Formula & Symmetry & System & Functional & Remark & Result \\
\hline
MoRh & R-3m & +2% biaxial strain in the (0001) plane, other dimensions held & PET-OMAD-S (machine-learned potential) & - & strain energy per atom 19.54 meV atom⁻¹; mean biaxial stress (tension positive) 10.85 GPa \\
MoNbSe4 & P-6m2, no. 187 & - & GFN1-xTB (tight binding) & doubtful: it relaxed to a cell whose proportions differ from the given one's by over 8% & mean atomic volume 19 Å3/atom \\
P4PdZn & Pc, no. 7 & -2% uniaxial strain along [001] & HSE06@PBE & - & theoretical bandgap energy 0.9 eV \\
CoMnNi3Pt3 & P-4m2, no. 115 & - & DFT (r2SCAN) & - & net magnetic moment μ 1.2 μB/atom \\
HfO8V2W & Cmmm, no. 65 & spins ferromagnetic & DFT (r2SCAN) & - & net magnetic moment μ 0.3 μB/atom \\
Ga2TeSe & P-6m2 & +1.6% uniaxial strain along [1-100], other dimensions held & PBE+D3(BJ) & - & strain energy per atom 1.526 meV atom⁻¹; axial stress under uniaxial loading (tensile positive) 1.211 GPa \\
CuLuSn & P63mc, no. 186 & - & DFT (PBEsol) & - & mean atomic volume 20 Å3/atom \\
Li2O6SnW & P4/m, no. 83 & - & HSE06@PBE & - & theoretical bandgap energy 3.9 eV \\
C3NbTaW & P3m1, no. 156 & -1% biaxial strain in the (0001) plane & DFT (r2SCAN) & - & theoretical bandgap energy 0.0 eV \\
MnO3Sb & C2/c, no. 15 & spins ferromagnetic & DFT (PBE) & - & maximum spin magnetic moment on a single atom 3.402 μ_B \\
Ga2NP & P3m1, no. 156 & - & PET-OMAD-S (machine-learned potential) & - & mean atomic volume 15 Å3/atom \\
TaC (tantalum monocarbide) & P3m1, no. 156 & at 6 GPa & rev-vdW-DF2 & - & electronic density of states near the Fermi level (within about 0.4 eV) 0.397 states/eV per atom \\